r2SCAN+rVV10 run on PtPdTe₃S in P3m1, two-dimensional structure, 1 monolayer (remark: doubtful: the average over energy may be far from the value at the Fermi level itself, and can even change the other way) finished: density of states within about 0.2 eV of the Fermi energy = 0.540 states/eV per atom
SevenNet-l3i5+D3(BJ) (machine-learned potential) run on Sn₃SiGe₂N₈ in Cm finished: bulk modulus B0 = 203 GPa
r2SCAN+rVV10 run on Ti₄WCo₃(110) surface in P4/mmm, film 10.7 angstroms in thickness finished: work function φ = 4.39 eV
r²SCAN run on IrRh₂In₃(010) surface in Cmmm, film 13.1 angstroms in thickness finished: E_surf = 1.36 J m-2
HSE run on TaNi5 in Cmmm, (100) surface, 3.6 Å film finished: work function φ = 4.61 eV
BEEF-vdW run on NbMoSeTe3 in P3m1, neutral F interstitial, 24-atom cell, from the pure elements (remark: doubtful: it includes the strain energy of another functional's geometry) finished: formation energy = -2.02 eV
rev-vdW-DF2 run on Y₅Ir₃ in Cc, lutetium substituting for yttrium (5-fold site), site fraction 1/20 finished: density of states within about 0.4 eV of the Fermi energy = 0.703 states/eV per atom
GGA-PBEsol run on SrMgIn₃ in I-4m2, silver substituting for indium (5-fold site), site fraction 1/15 finished: ΔE_sub = -0.05 eV
r²SCAN run on SrCO3 in Ama2, (110) surface, 5.4 Å film finished: calculated band gap = 4.27 eV
r2SCAN+rVV10 run on TiVMo₂O₆ in R3, niobium substituting for titanium, site fraction 1/4 (remark: doubtful: the cells may differ in a second way, such as a distortion that only some of them made, so their differences needn't come from the stated change) finished: density of states within about 0.4 eV of the Fermi energy = 0.188 states/eV per atom, electron spin polarization in an energy window around EF = -2.19 %
CAM-B3LYP run on defect chalcopyrite HgAl₂Te₄ finished: calculated largest gap near EF = 4.570 eV, calculated ε(lowest unoccupied) − ε(highest occupied) = 4.570 eV
BEEF-vdW run on TaVPd10 in C2/m finished: volume per atom = 15.6 Å³/atom
HISS run on Hf₂VSnS₈ in P2/m, two-dimensional structure, 2 monolayers finished: ionization potential (IP) = 7.29 eV
BEEF-vdW run on SrAuAs(100) surface in I4₁md, film 8.8 angstroms in thickness (remark: doubtful: it includes the strain energy of another functional's geometry) finished: E_surf = 0.79 J m-2
SevenNet-l3i5 (machine-learned potential) run on Y₅SbBi₄ in Immm finished: minimum optical phonon frequency ω_min at the Γ point (imaginary modes negative) = 32.06 cm-1
r²SCAN run on A15 V₃Co finished: volume per atom = 12.3 Å³/atom
GGA-PBEsol run on Hf4InC2Sb, (11-20) film, about 8 Å thick (on the ordered crystal's own axes) finished: work function φ = 3.73 eV
r²SCAN run on ZrInAl₂(100) surface in I-4m2, film 4.0 angstroms in thickness finished: avg. NN distance rNN = 2.739 angstrom, separation of the film's two opposite outermost atomic planes = 2.897 angstrom, shortest interatomic distance d_min = 2.661 angstrom
PET-OMat-S (machine-learned potential) run on TaCo₂NiSi₅(11-20) surface in P3m1, film 5.7 angstroms in thickness finished: E_surf = 1.82 J m-2
r²SCAN run on MgGa₄O₇ in C2/c finished: unit cell dimension a = 12.58 angstrom, length of lattice vector b = 8.856 angstrom, lattice constant c = 5.471 angstrom
GGA-PBEsol run on Zr₃Al₂O in P4₁32, nitrogen substituting for oxygen, site fraction 1/4 finished: ΔE_sub = 1.85 eV
HSE run on AuCuIn in I4/mmm, (001) surface, 13.6 Å film finished: calculated band gap = 0.00 eV
TM run on CrBr₂(001) surface in P4₂/mnm, film 9.4 angstroms in thickness finished: magnetic moment per atom = 1.33 μB/atom
r2SCAN-L run on NbWS₄ in R3m, selenium substituting for sulfur (site 3 of 8), site fraction 1/24 finished: density of states within about 0.4 eV of the Fermi energy = 0.368 states/eV per atom
GGA-PBEsol run on La3O4At in P4/mmm, Lu substituting for La (4-fold site), 1 in 12 finished: calculated largest gap near EF = 2.560 eV, calculated ε(lowest unoccupied) − ε(highest occupied) = 2.560 eV
r²SCAN run on SrAu₂SnSe₂S₂ in C2 (remark: doubtful: it relaxed to a cell whose proportions differ from the given one's by over 8%) finished: harmonic mean of the directional hole effective masses = 0.782 m0, alloy formation enthalpy from the I222 parent compounds SrAu₂SnSe₄ and SrAu₂SnS₄ = -1.179 meV per atom
SevenNet-0 (machine-learned potential) run on Ni3GeS2Se2 in C2, Au substituting for Ni (site 2 of 2), 1 in 12 finished: ΔE_sub = 0.66 eV
r2SCAN+rVV10 run on CuH6N2Br in C2/c, Zn substituting for Cu, 1 in 4 finished: ΔE_sub = 1.27 eV
LDA run on KNa₂P(110) surface in Fm-3m, film 5.1 angstroms in thickness finished: ionization potential (IP) = 1.90 eV
MS1 run on BaSr₂Pd in Cmcm, hafnium substituting for strontium, site fraction 1/12 (remark: doubtful: it includes the strain energy of another functional's geometry) finished: ΔE_sub = 1.31 eV
TASK run on chalcopyrite BeGeAs₂(110) surface, film 3.8 angstroms in thickness finished: calculated band gap = 1.47 eV
r2SCAN+D4 run on RbK₂Bi(11-20) surface in P-6m2, film 9.3 angstroms in thickness finished: CBM depth below vacuum = 2.62 eV